DFT results

Q: What does SevenNet-l3i5 (machine-learned potential) give for ordered Zn0.5Cd0.5Cu2O3 (space group Pmm2)?
A: The VRH shear modulus G is 30.50 GPa, the Hill-averaged Young's modulus is 79.70 GPa, the Poisson's ratio (Hill) is 0.307, the polycrystalline longitudinal elastic wave velocity vl is 4.187 km/s, the transverse sound velocity vt of the polycrystalline aggregate is 2.211 km/s and the Debye temperature ΘD from the average sound velocity is 324.1 K.

Q: What does PET-MAD-S 1.6 (machine-learned potential) give for intermetallic TaPt3 (space group P4/mmm)?
A: The VRH shear modulus G is 87.06 GPa, the Hill-averaged Young's modulus is 231.5 GPa, the c11 is 353.4 GPa, the c12 is 134.2 GPa, the c13 is 174.8 GPa and the c33 is 366.0 GPa.

Task: estimate the hybrid DFT (HSE06) result for Pt2Mo-type MoNi2 (-1.5% (001) biaxial strain).
Answer: calculated bandgap 0.00 eV

Task: estimate the PET-OMAD-S (machine-learned potential) result for Ca4NBiTe (space group Cmcm).
Answer: VRH shear modulus G 31.21 GPa, Hill-averaged Young's modulus 76.15 GPa, Poisson's ratio (Hill) 0.220, polycrystalline longitudinal elastic wave velocity vl 4.302 km/s, transverse sound velocity vt of the polycrystalline aggregate 2.578 km/s and Debye temperature ΘD from the average sound velocity 287.3 K

Task: estimate the vdW-DF2 result for the lanthanum yttrium lutetium oxide LaY2LuO6 (space group P3m1).
Answer: atomic volume 15.0 Å^3/atom

Task: estimate the DFT-PBEsol result for SrRu2GeAs (space group I4mm).
Answer: c33 118.6 GPa, c44 60.56 GPa, Drude plasma energy ħω_p averaged over directions 3.746 eV, ωp (basal plane) 3.334 eV, Drude plasma energy ħω_p along the c axis 4.458 eV and directionally averaged resistivity–mean free path product 16.91 10⁻¹⁶ Ω m²

Q: What does MS-B86bl give for nickel monosilicide (space group Pmmn)?
A: The density of electronic states g(E) within roughly 0.2 eV on either side of the Fermi level is 0.266 states/eV per atom and the average vF is 5.925 10⁵ m/s.

Task: estimate the DFT-PBEsol result for the lithium scandium selenide LiScSe2 (space group P-3m1).
Answer: c13 17.13 GPa, c33 87.12 GPa, c44 28.06 GPa, Poisson's ratio (Hill) 0.215, polycrystalline longitudinal elastic wave velocity vl 4.652 km/s and transverse sound velocity vt of the polycrystalline aggregate 2.803 km/s